When K4IBrCl2F4 in Amm2, No. 38 is calculated with DFT-LDA, the effective mass of electrons is 0.99 m₀.